Computed values

With DFT (r2SCAN), we obtain for orthorhombic Sc2NiPdGa4 (Amm2) a bulk modulus B_0 of 118 GPa.
Calculations on hexagonal Ca7H12I2 (P-6) with r2SCAN + SOC yield a r2SCAN-calculated gap including spin-orbit effects of 3.64 eV.